First-principles data

r2SCAN gives InGa3P2Sb2 (P-4m2) a bulk modulus of 64 GPa.
PBEsol gives Ca1 Cu2 In1 (Fm-3m, cubic) a bulk modulus of 72 GPa.
PBEsol gives Ta2NbMo5 (C2/m) a bulk modulus of 249 GPa.
PBEsol predicts that Au4 Mg3 Zn1 (P4/mmm, tetragonal) has a bulk modulus of 101 GPa.
PBEsol gives Nb1 Ru1 Si1 (I4mm, tetragonal) a bulk modulus of 235 GPa.
PBEsol gives Zr6CdGa (Pm-3) a bulk modulus of 109 GPa.
HSE06+D3(BJ) gives Mo3 S7 Sn1 Te1 (P3m1, trigonal) a bulk modulus of 66 GPa.
PBEsol gives C1 Cu2 (Fm-3m, cubic) a bulk modulus of 206 GPa.
PBEsol gives Mo1 V2 (P-3m1, trigonal) a bulk modulus of 224 GPa.
In experiments on CuGaSe2 (chalcopyrite, I-42d), the bulk modulus is 71 GPa. r2SCAN predicts that CuGaSe2 (P-4m2) has a bulk modulus of 71 GPa.
PET-OMat-S+D3(BJ) (machine-learned potential) predicts that Ag1 Al1 Hg1 Te3 (Cm, monoclinic) has a bulk modulus of 45 GPa.
PET-OMAD-S (machine-learned potential) predicts that GeSi3O8 (Cmmm) has a bulk modulus of 269 GPa.
PBEsol predicts that KNaYScSe4 (P2/m) has a bulk modulus of 42 GPa.
HSE06 gives La4 O4 S1 Te1 (Cmmm, orthorhombic) a bulk modulus of 74 GPa.
HSE06 gives Sn2 Sr1 Te3 (P-3m1, trigonal) a bulk modulus of 40 GPa.
PET-OMAD-S (machine-learned potential) gives MgHfIrGa (F-43m) a bulk modulus of 145 GPa.